DFT results

- SrPd2Al (#166), (10-10) facet, 10.0 Å thin film: r²SCAN WF 3.3 eV
- IrB (#63), (100) facet, 4.0 Å thin film: TASK WF 4.8 eV
- AgSn5Sb4 (#139), (100) facet, 6.0 Å thin film: HSE06 WF 4.3 eV
- Zr2NiCu (P21/m), (001) surface, 17.8 Å film: r2SCAN+rVV10+SOC WF 3.1 eV
- PtAg2Cu4 (#160), (11-20) facet, 5.4 Å thin film: r²SCAN WF 4.4 eV
- NbMo2S2Se4 (#8), isolated sheet, 2-layer stack: OFR2 WF 5.5 eV
- Y3CuAl3Si2 (#189), (10-10) facet, 11.9 Å thin film: PBEsol WF 3.0 eV
- SrMgIn3 (I-4m2), (100) surface, 7.0 Å film: PBEsol WF 3.8 eV
- ThNiSi (#109), (100) facet, 8.1 Å thin film: PBEsol WF 3.8 eV
- ZrMoGe (#62), (010) facet, 7.1 Å thin film: TM WF 3.9 eV
- BaRhCu2 (R-3m), (11-20) surface, 8.5 Å film: r2SCAN+SOC WF 3.2 eV
- ZrTe2 (C2/m), (100) surface, 9.5 Å film: PBEsol WF 4.6 eV
- Ta2NbSiC4 (#156), (11-20) facet, 4.9 Å thin film: r²SCAN WF 4.1 eV
- YPtAg, thin (010)-oriented layer, approximately 14 Å thick, indexed in the unit cell of the ordered structure: HSE12s WF 2.6 eV
- BaPdZn2 (Cmcm), (001) surface, 7.6 Å film: PBEsol WF 3.5 eV
- Fe2Co2PtNi (#164), (11-20) facet, 8.1 Å thin film: r2SCAN+rVV10 WF 5.0 eV
- Y2Ni2Ga (#71), (100) facet, 8.3 Å thin film: r2SCAN-L WF 3.5 eV
- NiSe (#166), isolated sheet, 2-layer stack: r2SCAN+D3(BJ) WF 4.8 eV
- HfPt3Pd4 (#71), (010) facet, 8.0 Å thin film: PBEsol WF 5.0 eV
- Ir2InO6 (#162), (11-20) facet, 7.7 Å thin film: HISS (remark: doubtful: this k-mesh is coarse for a metal) WF 6.2 eV
- AgCuNiSn (#11), (010) facet, 6.5 Å thin film: LDA WF 4.7 eV
- Zr4Zn3Al (P4/mmm), (110) surface, 4.3 Å film: r²SCAN WF 3.6 eV
- body-centered cubic V, (10-11) facet, 10.2 Å thin film: rev-vdW-DF2 WF 4.9 eV [experiment: V (bcc, Im-3m): work function 4.3 eV (photoelectric emission)]
- TaWSi4 (P4/mmm), (110) surface, 9.1 Å film: MS0 WF 4.2 eV
- CaZnAsCl, Se incorporated on the Cl sublattice (Se_Cl) in a sheet, 1 in every 8 substituted: LDA (remark: doubtful) WF 5.5 eV
- Ti2MoCu (#123), (110) facet, 8.9 Å thin film: vdW-DF2 WF 4.7 eV
- Ti2Pd3 (#63), (110) facet, 17.8 Å thin film: vdW-DF3-opt1 WF 4.2 eV
- ThSe, thin (110)-oriented layer, approximately 10 Å thick, with La on the outermost Th sites: HSE06 WF 1.7 eV
- CoPtCu2 (#119), (100) facet, 7.4 Å thin film: PBEsol WF 5.0 eV
- Mn3Zn2Ga2 (#12), (100) facet, 9.0 Å thin film: HSE06 (remark: doubtful) WF 4.0 eV
- Nb5Ni, thin (010)-oriented layer, parent-cubic {110} orientation, thickness of about 13 Å, with replacement of the outermost niobium by titanium: PBEsol WF 4.5 eV
- CuAl5 (Pmmm), (110) surface, 4.5 Å film: HSE06 (remark: doubtful) WF 4.3 eV